gas-phase reaction RhCp(CO)(N2) → RhCp(CO) + N2 by ωB97M(2)//PBE0-D3(BJ) (remark: not checked against measurements; a ground state's spin is unsure) -> bond dissociation enthalpy at 298 K 114.9 kJ/mol
Al5 Mo1 (R3̄c) by RPBE (remark: not checked against measurements) -> electron-phonon coupling constant λ 0.314, transport electron-phonon coupling constant λ_tr (along a) 0.312, transport electron-phonon coupling constant λ_tr (along c) 0.352, logarithmic average phonon energy ω_log 25.7 meV
gas-phase reaction Al(tBu)3 → Al(tBu)2 + tBu by a collision-limit estimate on ωB97M(2)//PBE0-D3(BJ) (remark: not checked against measurements) -> log10 of an upper bound on the high-pressure rate constant in s⁻¹ (200 °C) -10.1, log10 of an upper bound on the high-pressure rate constant in s⁻¹ (300 °C) -4.7, log10 of an upper bound on the high-pressure rate constant in s⁻¹ (400 °C) -0.9
Au4/MoS₂ monolayer, freestanding, with 1 in 16 top S atoms vacant, lowest form found, unreacted with the surface by PBEsol (remark: the same calculation in r2SCAN+rVV10 missed its lab check) -> energy per atom relative to the bulk metal 0.99 eV, binding energy per atom against free atoms (positive if bound) 2.74 eV
Si–O scission in Si(OH)F₂-OH by H₃PO₄(aq), 3 further explicit waters, etchant at 1 mol/L, associative path by LC-ωPBE-D3(BJ)/SMD//B3LYP-D4 (remark: this method missed its lab check; in ωB97M-V/SMD it lies below a neighboring minimum, so is no barrier from that side) -> Gibbs energy of the second transition state relative to the separated reactants (H transfer, 25 °C) 16.5 kJ/mol
the gas-phase dissociative ionization e⁻ + SbFBr → SbF + Br⁺ + 2 e⁻ by B2GP-PLYP-D3(BJ)//ωB97X-D3(BJ) (remark: not checked against measurements) -> thermochemical threshold energy at 0 K 14.44 eV
reaction cyclo[CH(SiH)CHCHCHCH]* → (Cp)* + SiH* on Si-terminated ZrSi2(021) (axes c < a < b) by rev-vdW-DF2 (remark: not checked against measurements) -> reaction energy (each species adsorbed separately) -0.43 eV
zinc-blende SiGe (F-43m), Mn on Si's site, an ordered alloy, net spin 2 μB at charge +1 and 3 μB at charge 0 by DD-r2SCAN (remark: may be a broken-symmetry spin state; such values missed their lab check) -> relaxation energy (charge +1, from the geometry of charge 0) 0.07 eV, Huang Rhys factor (charge +1, from the geometry of charge 0) 4.4, effective phonon energy (charge +1, along the +1/0 configuration coordinate) 16 meV, relaxation energy (charge 0, from the geometry of charge +1) 0.04 eV, Huang Rhys factor (charge 0, from the geometry of charge +1) 2.5, effective phonon energy (charge 0, along the +1/0 configuration coordinate) 16 meV
vanadium nitride (P6̄m2) by PBEsol on r2SCAN geometries -> formation energy -1.38 eV per atom [expt.: VN (face centred cubic, Fm-3m): formation enthalpy -218 kJ/mol]
gaseous InMeF, name: fluoro(methyl)indium by ωB97X-D3(BJ) -> zero-point energy 0.990 eV, lowest harmonic wavenumber 67 cm-1, highest harmonic wavenumber 3201 cm-1
SiH₂Cl₂* → SiHCl₂* + H* on Cl-precovered Co/Si-terminated CoSi(100) (8.5 Cl/nm²), 1.17 nm² cell by harmonic transition-state theory on RPBE//rev-vdW-DF2 (remark: the surface itself rearranges; it may split as it lands; getting through the layer probably has a higher barrier; the reactant is unbound in this method, so this means little) -> log10 of the forward rate constant in s⁻¹ (200 °C) -12.0, log10 of the forward rate constant in s⁻¹ (300 °C) -7.9, log10 of the forward rate constant in s⁻¹ (400 °C) -5.0
Ir(111) with one fcc-bound O atom per four top-layer Ir atoms (2×2 periodicity), surface O atom (bonded to C of the adsorbate; 1.9 Å above the adsorbate-free surface's top heavy atom) beside reacted CF (split into CO (with O from the slab, on Ir) and F (on Ir)), coverage 0.98 per nm² by r2SCAN+rVV10 (remark: other products may be lower) -> bond length O-C (to the adsorbate) 1.14 Å